First-principles data

Compound & Case & Method & Remark & Result \\
\hline
an O vacancy with added N near the interface of amorphous Al2O3 on amorphous InGaZn4O7 & 2.2 Å into the amorphous InGaZn4O7 from interface 1 & r²SCAN & one site in one model; a lower structure may be missing; not checked against measurements & energy gain on capture of a free N atom (positive if bound), Fermi level at the centre of the a-InGaZn$_4$O$_7$ gap 3.68 eV \\
near-interfacial V_O defect with one N atom added, a-SiO$_2$ on a-InGaZnO$_4$ & 0.3 Å into the a-SiO$_2$ from interface 1 & r²SCAN & one site in one model; not checked against measurements & E$_b$(N) at constant q = 0 (vs. free N atom, E$_b$ > 0 means bound) 5.06 eV \\
near-interfacial V_O defect with one N atom added, a-Al$_2$O$_3$ on a-InGaZnO$_4$ & 2.5 Å into the a-InGaZnO$_4$ from interface 2 & HSE & one site in one model; not checked against measurements & E$_b$(N) at constant q = 0 (vs. free N atom, E$_b$ > 0 means bound) 3.74 eV \\
an O vacancy with added N near the interface of amorphous HfO2 on amorphous InGaZn4O7 & 1.0 Å into the amorphous HfO2 from interface 1 & r²SCAN & one site in one model; the defect moves or rebonds away from this site; a lower structure may be missing; includes a wider rearrangement of the stack; not checked against measurements & E$_b$(N) at constant q = +2 (vs. free N atom, E$_b$ > 0 means bound) 1.63 eV; energy gain on capture of a free N atom (positive if bound), Fermi level at the centre of the a-InGaZn$_4$O$_7$ gap 1.63 eV \\
near-interfacial V_O defect with one N atom added, a-HfO$_2$ on a-In$_2$O$_3$ & 1.3 Å into the a-In$_2$O$_3$ from interface 1 & HISS & one site in one model; a nearby site is lower; a lower state of another sort isn't counted; a lower structure may be missing; includes a wider rearrangement of the stack; not checked against measurements & E$_b$(N) at constant q = +2 (vs. free N atom, E$_b$ > 0 means bound) 2.03 eV \\
O vacancy–N complex near the amorphous Al$_2$O$_3$/bixbyite In$_2$O$_3$(001) interface & 5.2 Å into the a-Al$_2$O$_3$ from interface 1 & HSE & one site in one model; the defect moves or rebonds away from this site; includes a wider rearrangement of the stack; not checked against measurements & E$_b$(N) at constant q = +1 (vs. free N atom, E$_b$ > 0 means bound) 4.36 eV \\
near-interfacial V_O defect with one N atom added, a-Al$_2$O$_3$ on a-InGa$_3$Zn$_2$O$_8$ & 0.7 Å into the a-Al$_2$O$_3$ from interface 1 & HISS & one site in one model; not checked against measurements & E$_b$(N) at constant q = 0 (vs. free N atom, E$_b$ > 0 means bound) 6.35 eV \\